Simulation summary

formula; space group; theory; atomic volume [A^3/atom]
NiPdIn2; No. 225; r2SCAN meta-GGA; 16.4
Zr9Ga2C6; P-31m; r2SCAN meta-GGA; 16.1